Calculated properties

* CdZnSiGeO₆ [R3]: MACE-MPA-0 (machine-learned potential) C44 23.77 GPa, VRH Poisson's ratio 0.289, polycrystalline P-wave velocity 5.522 km/s, shear sound speed (polycrystalline) 3.007 km/s, Debye characteristic temperature from elastic data 444.1 K